Q: What does r2SCAN give for Ag at the Σ13 (431)[-111] symmetric tilt grain boundary in fcc Cu (one solute atom per 0.98 nm²) (remark: only its sign was checked against measurements)?
A: The Rice-Wang change in cleavage work per impurity atom (negative when embrittling), impurity at its minimum-energy site on either cleaved surface is -0.22 eV and the ΔW_sep per unit area with the solute on its preferred fracture surface, at the most stable site is -0.04 J/m².

Task: estimate the r2SCAN result for P at the Σ5 symmetric tilt grain boundary with [001] tilt axis and (210) GB plane in bcc Mo (one solute atom per 0.89 nm²) (remark: only its sign was checked against measurements).
Answer: solute-induced change in the work of separation per solute atom in the Rice-Wang model, solute staying where cleavage leaves it (negative = embrittling) -0.64 eV and ΔW_sep per unit area, no solute redistribution after cleavage -0.12 J/m²

Q: What does PBEsol give for fcc Rh Σ9 (221)[1-10] symmetrical tilt grain boundary with B impurity (one solute atom per 0.87 nm²) (remark: only its sign in r2SCAN was checked against measurements)?
A: The solute-induced change in the work of separation per solute atom in the Rice-Wang model, solute staying where cleavage leaves it (negative = embrittling) is 0.58 eV.

Task: estimate the r2SCAN result for O solute at the (10-12)[1-210] symmetrical tilt grain boundary in hcp Ru (one solute atom per 0.69 nm²) (remark: only its sign was checked against measurements).
Answer: solute-induced change in the work of separation per solute atom in the Rice-Wang model, solute staying where cleavage leaves it (negative = embrittling) -3.23 eV and ΔW_sep per unit area, no solute redistribution after cleavage -0.76 J/m²